1. In5AlAs6 in Pm, #6, neutral aluminum-on-indium antisite defect (site 4 of 5), 24-atom cell, from the pure elements: r2SCAN meta-GGA formation enthalpy -0.40 eV
2. Ti5NbCN5 in P3m1, neutral C interstitial, 48-atom cell, from the pure elements: DFT (PBEsol) formation enthalpy 7.30 eV
3. Y2Sc4InN7 in Imm2, #44, neutral indium-on-yttrium antisite defect (site 2 of 2), 28-atom cell, from the pure elements: r2SCAN meta-GGA formation enthalpy 3.90 eV
4. Ga2AlN3 in Pm, neutral N vacancy (site 6 of 6), 24-atom cell, from the pure elements: DFT-LDA (remark: doubtful: it includes the strain energy of another functional's geometry) formation enthalpy 3.74 eV
5. La2Pd3InSn4 in P-4m2, #115, neutral palladium vacancy (5-fold site), 30-atom cell, from the pure elements: BEEF-vdW (remark: doubtful: it includes the strain energy of another functional's geometry) formation enthalpy 0.67 eV
6. Pb2SnSeTe2 in P3m1, neutral Se-on-Sn antisite, 24-atom cell, from the pure elements: rSCAN (remark: doubtful: it includes the strain energy of another functional's geometry) formation enthalpy 1.85 eV
7. YAl6 in P4/nbm, #125, neutral yttrium self-interstitial, 28-atom cell, Al-rich: DFT (PBEsol) formation enthalpy 0.70 eV
8. PdNiCuIn2 in P3m1, #156, neutral nickel vacancy, 30-atom cell, from the pure elements: r2SCAN meta-GGA formation enthalpy -0.06 eV